Simulation summary

At the RPBE level, H diffusion along the coincidence interface of Ru(0001) with Ti-terminated TiN(111) (matched at 16:13 surface cells, rotated by 13.9°, TiN strained by 0.3% and 0.3%) (remark: the same calculation in r2SCAN missed its lab check; an idealized interface) shows a migration barrier of the interstitial H (along [2-1-10]) of 0.61 eV and a migration barrier of the interstitial H (along [01-10]) of 0.61 eV.
At the HSE06 on r2SCAN geometries level, a Zn atom (bonded to 4 O; 3.27 Å from the defect) at an O vacancy (charge +2; the missing O was bonded to 1 Ga and 2 Zn; nearest metals Ga at 2.0 Å, Ga at 3.0 Å, Zn at 3.0 Å, Zn at 3.0 Å and Ga at 3.1 Å) in a-InGaZnO4 cooled at a rate of 270 × 10¹² K/s (remark: such values missed their lab check; a learned potential made the glass; includes a lasting rearrangement of the glass) shows a quadrupole coupling C_Q of ⁶⁷Zn of 25.0 MHz.